Calculated properties

Crystal; Symmetry; Case; Theory; Result
GaP; F-43m; Ga-site As in the core of the 30° Ga-core Shockley partial, Burgers vector 1/6⟨112⟩, line along ⟨110⟩, glide plane (111), core structure: glide set, with its core atoms paired along the line, one defect per 15.4 Å of line; DFT-r2SCAN; "distance between arsenic and its closest atom in the bulk, charge +1 2.44 Å; Löwdin atomic charge on As in the bulk (q = +1) 0.32 e; m_Hirshfeld(As) in the bulk, q = +1 0.10 μ_B"
InP; F-43m; P-site As in the core of the 30° P-core Shockley partial, Burgers vector 1/6⟨112⟩, line along ⟨110⟩, glide plane (111), core structure: glide set, with its core atoms paired along the line, one defect per 16.7 Å of line; DFT-r2SCAN; "distance between arsenic and its closest atom in the bulk, charge 0 2.62 Å; Löwdin atomic charge on As in the bulk (q = 0) -0.26 e; relaxation volume Ω_rel in the bulk for charge state 0 5.1 Å3"